Computed values

r2SCAN+rVV10 with HSE06 band edges predicts that MoS2 on WSSe has a CBM of MoS<sub>2</sub> relative to WSSe of -0.809 eV. HSE06 with spin–orbit coupling predicts that an Al<sub>0.75</sub>Ga<sub>0.25</sub>As/GaAs heterostructure (substrate: GaAs(001)) has a CBM of GaAs relative to Al<sub>0.75</sub>Ga<sub>0.25</sub>As of -0.223 eV, a VBM of Al<sub>0.75</sub>Ga<sub>0.25</sub>As relative to GaAs of -0.434 eV, a computed energy gap of Al<sub>0.75</sub>Ga<sub>0.25</sub>As of 1.96 eV and a computed energy gap of GaAs of 1.30 eV.